compound, symmetry, system, theory, remark, result
In2O3 with an amorphous structure, -, O atom (of those within 4 Å) whose 1s level changes most at an O vacancy holding one H (charge +1), HSE06 ΔSCF on r2SCAN geometries, "not checked against measurements; a learned potential made the glass; without the cell's charged background, about 0.2 eV higher per unit of positive charge; some sites include a lasting rearrangement of the glass", "O 1s XPS binding-energy shift from the element's mean in the defect-free film (21-site average) 0.07 eV; minimum ΔE_B(O 1s) over 21 sites, referenced to the mean for O in the defect-free film -0.42 eV; shift in O 1s core-electron binding energy (ΔCEBE) from the O average of the film without defects, maximum of 21 sites 0.76 eV; mean O 1s core-level binding-energy shift over the 10 sites bonded to 3 In (relative to the O mean in the defect-free film) -0.09 eV; mean O 1s core-level binding-energy shift over the 11 sites bonded to 4 In (relative to the O mean in the defect-free film) 0.20 eV"
amorphous indium gallium zinc oxide with an atomic ratio of In:Ga:Zn = 5:1:3, -, "O atom (neighbours Ga at 2.00 Å (which has 6 O), In at 2.14 Å (6 O), In at 2.19 Å (6 O), In at 2.25 Å (5 O)), melt-quench model no. 6, without defects", LAK ΔSCF on r2SCAN geometries, not checked against measurements; a learned potential made the glass, "E_B(O 1s) − ⟨E_B(O 1s, defect-free film)⟩ 0.04 eV"
amorphous indium gallium zinc oxide with an atomic ratio of In:Ga:Zn = 2:1:3, -, "O atom (of a hydroxyl; neighbours Ga at 1.98 Å (which has 4 O), Zn at 2.25 Å (5 O), In at 2.29 Å (6 O); H at 0.975 Å; 0.97 Å from the defect) at interstitial H (charge +1; as a hydroxyl; nearest metals Ga at 2.4 Å, Zn at 2.6 Å, Zn at 2.7 Å, In at 2.7 Å and Ga at 3.0 Å)", LAK ΔSCF on r2SCAN geometries, "a learned potential made the glass; without the cell's charged background, about 0.2 eV higher per unit of positive charge", "E_B(O 1s) − ⟨E_B(O 1s, defect-free film)⟩ 1.97 eV"
amorphous indium-zinc oxide (1:2 In:Zn), -, "O atom (neighbours Zn at 1.98 Å (which has 4 O), Zn at 2.05 Å (4 O), Zn at 2.09 Å (5 O), In at 2.33 Å (5 O)), melt-quench model no. 5, without defects", r2SCAN ΔSCF, not checked against measurements; a learned potential made the glass, "E_B(O 1s) − ⟨E_B(O 1s, defect-free film)⟩ -0.38 eV"
baddeleyite (ZrO2), -, "silicon–vacancy defect pair (SiZr–VO), charge 0, on the O site with 3 Zr at 2.05 to 2.16 Å, atom: O with 1 Si at 1.69 Å and 2 Zr at 2.14 to 2.22 Å, 1.7 Å from the defect", PBEsol ΔSCF on r2SCAN geometries, such values missed their lab check, O 1s XPS chemical shift vs. the equivalent site in the defect-free crystal 0.51 eV; O 1s core-level shift with respect to the site-averaged pristine bulk value 0.29 eV
a-Al2O3/a-InGa3Zn2O8 stack, -, O atom (bonded to 3 Al at 1.78 to 1.81 Å; 2.6 Å from the defect's centre; 5.3 Å into the amorphous Al2O3 from the other interface) at an O vacancy with added N (charge -1; 5.4 Å into the amorphous Al2O3 from the interface) in a stack, PBEsol ΔSCF on HSE06 geometries, atoms' shifts narrowly missed their lab check; one small model of the interface; includes a wider rearrangement of the stack, "XPS binding-energy shift of O 1s from the same atom's defect-free value -0.33 eV; O 1s binding-energy shift excluding final-state screening, vs. the same atom with no defect -0.30 eV; final-state term of ΔE_B(O 1s) relative to the same atom in the defect-free model -0.03 eV"
SiO2 on (11-20)-oriented SiC (4H polytype), -, O atom (bonded to 2 Si at 1.61 to 1.62 Å with an angle of 116°; 4.1 Å from the defect's centre; 1.4 Å into the amorphous SiO2 from the interface) at Si on C's site (charge 0; 2.0 Å into the 4H-SiC from the interface) in a stack, r2SCAN ΔSCF on HSE06 geometries, atoms' shifts narrowly missed their lab check; one small model of the interface, XPS binding-energy shift of O 1s from the same atom's defect-free value -0.29 eV
SiO2 on GaN(1-100), -, O atom (bonded to 1 Si at 1.58 Å and 1 Ga at 1.79 Å with an angle of 124°; 4.6 Å from the defect's centre; 0.6 Å into the amorphous SiO2 from the interface) at an O vacancy (charge 0; 1.4 Å into the amorphous SiO2 from the interface) in a stack, HSE06 ΔSCF, atoms' shifts narrowly missed their lab check; one small model of the interface, XPS binding-energy shift of O 1s from the same atom's defect-free value -0.08 eV
a-Al2O3/a-In3GaZn2O8 stack, -, "O atom (bonded to 1 Zn at 1.84 Å, 1 Ga at 1.86 Å and 1 In at 2.17 Å; 3.8 Å from the defect's centre; 1.8 Å into the amorphous In3GaZn2O8 from the interface) at an In vacancy with added 2 H (charge -1; 2.0 Å into the amorphous In3GaZn2O8 from the interface) in a stack", r2SCAN ΔSCF on HSE06 geometries, atoms' shifts narrowly missed their lab check; one small model of the interface, O 1s chemical shift from the average binding energy in the bulk-like region of the amorphous In3GaZn2O8 in the absence of the defect -0.70 eV
amorphous indium-zinc oxide (5:1 In:Zn), -, "O atom (of a hydroxyl; neighbours In at 2.26 Å (which has 5 O), In at 2.26 Å (6 O), In at 2.30 Å (5 O); H at 1.020 Å; 1.02 Å from the defect) at interstitial H (charge +1; as a hydroxyl; nearest metals In at 2.6 Å, In at 2.6 Å, In at 2.6 Å, In at 2.8 Å and Zn at 2.8 Å)", LAK ΔSCF on r2SCAN geometries, "a learned potential made the glass; includes a lasting rearrangement of the glass; without the cell's charged background, about 0.2 eV higher per unit of positive charge", "E_B(O 1s) − ⟨E_B(O 1s, defect-free film)⟩ 1.12 eV"
amorphous indium gallium zinc oxide with an atomic ratio of In:Ga:Zn = 3:2:1, -, "O atom (of a hydroxyl; neighbours Ga at 2.05 Å (which has 5 O), In at 2.25 Å (3 O), In at 2.28 Å (6 O); H at 1.021 Å; 1.02 Å from the defect) at interstitial H (charge -1; as a hydroxyl; nearest metals Ga at 2.3 Å, Ga at 2.5 Å, In at 2.6 Å, In at 3.1 Å and In at 3.2 Å)", r2SCAN ΔSCF, "a learned potential made the glass; metals trap two of the electrons, and in HSE06 such forms are almost never as stable as charge +1; includes a lasting rearrangement of the glass; without the cell's charged background, about 0.2 eV higher per unit of positive charge", "E_B(O 1s) − ⟨E_B(O 1s, defect-free film)⟩ 0.55 eV"
a-Hf0.5Zr0.5O2/a-SiO2 stack, -, O atom (bonded to 1 Si at 1.65 Å and 2 Hf at 2.09 to 2.58 Å; 3.5 Å from the defect's centre; 0.9 Å into the amorphous SiO2 from the interface) at interstitial H (charge +1; 2.0 Å into the amorphous SiO2 from the interface) in a stack, r2SCAN ΔSCF on HSE06 geometries, atoms' shifts narrowly missed their lab check; one small model of the interface; includes this model's interface dipole; not converged with the cell's size, O 1s chemical shift from the average binding energy in the bulk-like region of the amorphous Hf0.5Zr0.5O2 in the absence of the defect 1.24 eV
"(-111)-oriented monoclinic HfO2 with a hydroxylated surface holding 2.3 terminal OH, 2.3 bridged OH and 2.3 H2O per square nanometre", -, "O atom (bonded to Ru, and to Hf of the surface) of intact adsorbed RuO4, coverage = 0.76/nm2", r2SCAN ΔSCF on r2SCAN+rVV10 geometries, "not checked against measurements; a bond of the surface opens; less sure, as electrons probably drifted into a level that the hole pulls down", "O 1s core-electron binding energy shift (ΔCEBE) relative to O bound to Ru in an isolated RuO4 molecule -4.12 eV; electronic relaxation part of the oxygen 1s XPS shift, referenced to O attached to Ru in RuO4 vapour -2.14 eV"
"bare Si(111), with adatoms and rest atoms (2×2)", -, "O atom (in C2H4O2; bonded to H and C) of reacted acetic acid (inserted into a surface Si-Si bond), coverage = 0.65/nm2", r2SCAN ΔSCF on r2SCAN+rVV10 geometries, not checked against measurements; the real surface's full reconstruction is left out; other products may be lower, XPS chemical shift of O 1s vs. O bonded to H and C in the free AcOH molecule -3.49 eV; initial-state O 1s binding-energy shift referenced to O with H and C neighbors in gas-phase AcOH -0.79 eV; core-hole screening contribution to the O 1s binding-energy shift relative to O bonded to H and C in gaseous AcOH -2.70 eV
amorphous indium gallium zinc oxide with an atomic ratio of In:Ga:Zn = 2:1:1, -, "O atom (neighbours Zn at 1.93 Å (which has 4 O), In at 2.09 Å (6 O), In at 2.13 Å (5 O); 2.51 Å from the defect) at an O vacancy with one H 2.6 Å away (charge -1; as H on metal; the missing O was bonded to 2 In and 2 Zn; the metals nearest to the vacant site are Zn at 1.6 Å, In at 1.9 Å, In at 2.1 Å, Zn at 2.5 Å and Zn at 3.5 Å)", LAK ΔSCF on r2SCAN geometries, "not checked against measurements; a learned potential made the glass; metals trap two of the electrons, and in HSE06 such forms are almost never as stable as charge +1; without the cell's charged background, about 0.2 eV higher per unit of positive charge", "E_B(O 1s) − ⟨E_B(O 1s, defect-free film)⟩ -0.65 eV"
hydroxylated hexagonal La2O3(0001) with a surface OH concentration of 10.0 × 10¹⁴ cm⁻², -, "surface O atom (bonded to 2 H and 2 La; donating 2 H bonds to O; 0.2 Å above the adsorbate-free surface's top heavy atom) beside reacted SiH2I2 (split into H2ISi (on O) and I (on La)), coverage = 0.83/nm2", r2SCAN ΔSCF on r2SCAN+rVV10 geometries, "its lab check passed, but had no case like this; one of several forms of this termination; the surface is metastable, as it has a lower form; the substrate's O line converged slowly; other products may be lower; a little less sure, as it converged slowly", O 1s BE shift from the substrate signal 4.07 eV; final-state contribution to the O 1s core-level shift relative to the substrate peak 1.91 eV
bare Cu(111), -, "O atom (bonded to P, and to Cu of the surface) of intact adsorbed BuPO3H2, coverage 0.67 per nm²", RPBE ΔSCF on r2SCAN+rVV10 geometries, not checked against measurements, "core-level O 1s binding-energy shift (relative to O bonded to P in gaseous BuPO3H2, after adding the adsorbate-free surface's work function) -0.71 eV"
amorphous Al2O3 on amorphous InGaZnO4, -, O atom (bonded to 3 Al at 1.75 to 1.89 Å; 2.7 Å from the defect's centre; 2.6 Å into the amorphous Al2O3 from the interface) at an O vacancy with 2 N in place of 2 O beside it (charge +2; 0.6 Å into the amorphous Al2O3 from the interface) in a stack, HSE06 ΔSCF, atoms' shifts narrowly missed their lab check; one small model of the interface; includes a wider rearrangement of the stack; an unsure alignment; atoms move off their sites, XPS binding-energy shift of O 1s from the same atom's defect-free value 0.34 eV
monoclinic Ga2O3, -, "magnesium–sulfur defect pair (MgGa–SO), charge +1, on the Ga site with 6 O at 1.94 to 2.07 Å and the O site with 3 Ga at 1.84 to 1.94 Å, atom: O with 1 S at 1.70 Å and 2 Ga at 1.96 to 2.18 Å, 1.7 Å from the defect", r2SCAN ΔSCF, such values missed their lab check, O 1s XPS chemical shift vs. the equivalent site in the defect-free crystal 2.25 eV; O 1s core-level shift with respect to the site-averaged pristine bulk value 2.03 eV; initial-state O 1s binding-energy shift with respect to the corresponding site in the pristine crystal 2.47 eV; final-state relaxation contribution to the O 1s BE shift from the perfect-lattice value at the same site -0.22 eV
amorphous SiO2 film with W(110) top and bottom electrodes and 1.8 × 10¹⁴ cm⁻² of extra oxygen, -, O atom (bonded to 1 Si at 1.66 Å and 3 W at 2.12 to 2.34 Å; 2.8 Å from the defect's centre; 1.5 Å outside the electrode's outer plane) at interstitial O (1.2 Å outside the electrode's outer plane) in a stack, PBEsol ΔSCF on r2SCAN geometries, "atoms' shifts narrowly missed their lab check; one small model of the interface; the stack has a lower, rebuilt form; the shift's zero is unsure by a few tenths of an eV", O 1s binding energy minus its average over sites 3 to 5.5 Å from the metal in amorphous SiO2 without the defect -0.53 eV; frozen-orbital (initial-state) contribution to the O 1s BE shift relative to the mean line of defect-free amorphous SiO2 at 3–5.5 Å from the metal 1.02 eV; final-state contribution to the O 1s core-level shift relative to the average line 3 to 5.5 Å from the metal in defect-free amorphous SiO2 -1.55 eV
amorphous indium gallium zinc oxide with an atomic ratio of In:Ga:Zn = 1:4:1, -, "O atom (neighbours Ga at 1.92 Å (which has 4 O), Zn at 1.95 Å (4 O), Ga at 2.00 Å (5 O), Ga at 2.01 Å (4 O); 2.87 Å from the defect) at an O vacancy (charge 0; the missing O was bonded to 2 Ga; nearest metals Ga at 1.7 Å, Ga at 1.7 Å, Zn at 2.7 Å, Ga at 2.9 Å and Zn at 3.1 Å)", r2SCAN ΔSCF, not checked against measurements; a learned potential made the glass, "E_B(O 1s) − ⟨E_B(O 1s, defect-free film)⟩ 0.59 eV"
a-HfO2/a-InGa3Zn2O8 stack, -, O atom (bonded to 3 Hf at 2.08 to 2.21 Å; 2.4 Å from the defect's centre; 1.6 Å into the amorphous HfO2 from the interface) at an O vacancy (charge 0; 1.1 Å into the amorphous HfO2 from the interface) in a stack, r2SCAN ΔSCF on HSE06 geometries, atoms' shifts narrowly missed their lab check; one small model of the interface, XPS binding-energy shift of O 1s from the same atom's defect-free value 0.10 eV
(0001) GaN capped with Al2SiO5, -, O atom (bonded to 1 Si at 1.62 Å and 2 Al at 1.81 to 2.09 Å; 3.1 Å from the defect's centre; 3.1 Å into the amorphous Al2SiO5 from the interface at the Ga face (0001) of GaN) at a Ga dangling bond (backed by three N) with added OH (charge 0; 0.2 Å into the amorphous Al2SiO5 from the interface at the Ga face (0001) of GaN) in a stack, r2SCAN ΔSCF on HSE06 geometries, atoms' shifts narrowly missed their lab check; one small model of the interface, XPS binding-energy shift of O 1s from the same atom's defect-free value 0.46 eV
amorphous gallium-zinc oxide (1:5 Ga:Zn), -, "O atom (neighbours Ga at 1.94 Å (which has 3 O), Zn at 1.99 Å (4 O), Zn at 2.04 Å (4 O), Zn at 2.05 Å (4 O); 3.47 Å from the defect) at an O vacancy holding one H (charge -1; as H on metal; the missing O was bonded to 1 Ga and 3 Zn; nearest metals Ga at 1.6 Å, Zn at 1.7 Å, Zn at 2.1 Å, Zn at 2.2 Å and Zn at 3.0 Å)", LAK ΔSCF on r2SCAN geometries, "not checked against measurements; a learned potential made the glass; it may ionize in a larger cell; metals trap two of the electrons, and in HSE06 such forms are almost never as stable as charge +1; without the cell's charged background, about 0.2 eV higher per unit of positive charge", "E_B(O 1s) − ⟨E_B(O 1s, defect-free film)⟩ -0.12 eV"
lanthanum-doped HfO2/SiO2 on (001) silicon, -, O atom (bonded to 2 Si at 1.66 to 1.67 Å and 1 La at 2.71 Å; 2.5 Å from the defect's centre; at the SiO2/HfO2 interface nearest the channel's upper face) at an O vacancy with added F (charge +1; at the SiO2/HfO2 interface nearest the channel's upper face) in a stack, r2SCAN ΔSCF on HSE06 geometries, atoms' shifts narrowly missed their lab check; one small model of the interface, XPS binding-energy shift of O 1s from the same atom's defect-free value 0.87 eV
HfZrO4, Pc, "Sr on Hf's site next to interstitial H, polar orthorhombic phase, Hf and Zr in alternate (001) planes, charge -1, atom: O with 1 Zr at 1.99 Å, 1 Hf at 2.02 Å and 1 Sr at 2.26 Å, 2.3 Å from the defect", PBEsol ΔSCF on r2SCAN geometries, such values missed their lab check, O 1s XPS chemical shift vs. the equivalent site in the defect-free crystal -0.60 eV; O 1s core-level shift with respect to the site-averaged pristine bulk value -0.83 eV
(0001)-oriented β-Si3N4 with surface concentrations of 6.0 × 10¹⁴ NH2/cm² and 6.0 × 10¹⁴ NH/cm², -, "O atom (in a molecule with no bond to the surface; bonded to H and C; accepting an H bond from N, donating an H bond to N) of intact adsorbed BuOH, coverage = 0.67/nm2", r2SCAN ΔSCF on r2SCAN+rVV10 geometries, not checked against measurements, core-level O 1s binding-energy shift (relative to O bonded to H and C in gaseous BuOH) -2.52 eV; initial-state part of the O 1s shift (relative to O bonded to H and C in gaseous BuOH) -0.96 eV; final-state (screening) part of the O 1s shift (relative to O bonded to H and C in gaseous BuOH) -1.56 eV
α-quartz GeO2, P3121, "Hf on Ge's site next to P on Ge's site, charge +1, atom: O with 1 P at 1.52 Å and 1 Hf at 2.01 Å, 1.5 Å from the defect", PBEsol ΔSCF on r2SCAN geometries, such values missed their lab check, O 1s core-level shift relative to the perfect crystal 1.47 eV
nitrided SiO2 on Si(001), -, added O atom (bonded to 1 H at 0.96 Å and 1 Si at 1.64 Å with an angle of 125°; 0.2 Å into the amorphous SiO2 from the interface) at a Si dangling bond (backed by three Si) with added OH (charge 0; 0.1 Å into the Si from the interface) in a stack, PBEsol ΔSCF on HSE06 geometries, atoms' shifts narrowly missed their lab check; one small model of the interface, "O 1s chemical shift from the average binding energy in the bulk-like region of the amorphous SiO2 in the absence of the defect -1.13 eV; ΔE_init(O 1s) relative to the mean binding energy inside defect-free a-SiO2 -0.39 eV; O 1s final-state shift, referenced to the mean peak position in the interior of the pristine amorphous SiO2 -0.74 eV"
bare GaN(10-10), -, "O atom (bonded to O, and to N of the surface) of intact adsorbed O3, coverage 1.01 per nm²", HSE06 ΔSCF on r2SCAN+rVV10 geometries, "not checked against measurements; at best metastable, as a reacted form is lower; less sure, as electrons probably drifted into a level that the hole pulls down", O 1s BE shift (reference: O attached to O in O3 vapor) -3.72 eV
amorphous indium-gallium oxide (3:1 In:Ga), -, "O atom (neighbours Ga at 1.93 Å (which has 4 O), In at 2.20 Å (5 O), In at 2.37 Å (5 O), In at 2.42 Å (6 O); 3.18 Å from the defect) at an O vacancy (charge 0; the missing O was bonded to 2 In and 2 Ga; nearest metals Ga at 1.7 Å, In at 2.3 Å, Ga at 2.4 Å, In at 2.5 Å and Ga at 3.5 Å)", LAK ΔSCF on r2SCAN geometries, not checked against measurements; a learned potential made the glass; the structure isn't a minimum in HSE06; it may ionize in a larger cell, "E_B(O 1s) − ⟨E_B(O 1s, defect-free film)⟩ 0.64 eV"
amorphous indium-gallium oxide (1:5 In:Ga), -, "O atom (neighbours Ga at 1.85 Å (which has 4 O), Ga at 1.89 Å (4 O), Ga at 1.89 Å (4 O)), melt-quench model no. 4, without defects", r2SCAN ΔSCF, not checked against measurements; a learned potential made the glass, "E_B(O 1s) − ⟨E_B(O 1s, defect-free film)⟩ 0.38 eV"